DFT results

Q: What does r2SCAN+U give for Cs2TlCoF6 (space group Immm, orthorhombic)?
A: The energy above the hull (EAH) is 21 meV/atom, the ρ_calc is 5.55 g/cm^3 and the E_form (SOC) is -2.515 eV atom⁻¹.

Task: estimate the DFT (r2SCAN) result for TaNbAu (space group P21/m).
Answer: calculated energy gap including spin-orbit interaction 0.00 eV

Q: What does DFT (r2SCAN) give for ScNiAl2 (space group Cmcm) (remark: metallic, and in good metals electrons carry most of the heat)?
A: The Wiedemann–Franz estimate of κe at T = 300 K is 43 W m-1 K-1, the Pugh's ratio B/G is 1.56, the longitudinal speed of sound is 7.13 km s⁻¹, the shear sound velocity is 4.19 km s⁻¹, the average elastic wave velocity vm is 4.64 km s⁻¹, the Debye characteristic temperature is 551 K and the minimum phonon thermal conductivity is 1.4 W m-1 K-1.

Q: What does r2SCAN+rVV10 shifted to the HSE06 gap give for Rb3NaAg2Sb2 (space group Pm, monoclinic)?
A: The n(0) is 2.71, the electronic dielectric constant is 7.36, the n(589 nm) is 3.72, the double refraction at long wavelengths is 0.449, the birefringence Δn at 589 nm is 1.226 and the threshold energy for direct absorption of 1 per micrometer is 1.91 eV.

Q: What does DFT (r2SCAN) give for LaPd6P4 (space group P-6m2, hexagonal)?
A: The atomic volume is 15.9 Å³/atom.

Q: What does r2SCAN+rVV10 give for RbPbBr3 (space group Cmcm)?
A: The energy spacing of the two uppermost valence bands is 0.39 eV.

Q: What does hybrid DFT (HSE06) give for KPdIrO6 (space group P312)?
A: The maximum absolute site-projected moment within Ir spheres is 0.69 μB and the maximum absolute site-projected moment within O spheres is 0.26 μB.

Task: estimate the r2SCAN+rVV10 result for USnSe3 (space group P2_1/m, monoclinic).
Answer: density-of-states mass of conduction electrons 6.6 mₑ, effective density of states for electrons at T = 300 K 4.3e+20 cm^-3, energy difference from the first conduction band to the next with the same spin 0.00 eV, energy separation to the opposite-spin conduction band minimum 0.97 eV, hole eff. mass 0.65 mₑ and mdh* 0.64 mₑ